Computed values

At the ωB97M-V//ωB97X-D3(BJ) level, gaseous Ni(OH)(hfac)⁻ (doublet, anion of: (hexafluoroacetylacetonato)(hydroxo)nickel) shows an electronic energy of the quartet relative to the doublet of 0.15 eV.

According to ωB97M-V//ωB97X-D3(BJ), gaseous MnCp(CO)(N2)⁻ (doublet, anion of: carbonyl(cyclopentadienyl)(dinitrogen)manganese) (remark: the quartet is spin-contaminated, so the true gap may differ much; spin-contaminated) has an electronic energy of the quartet relative to the doublet of 0.42 eV.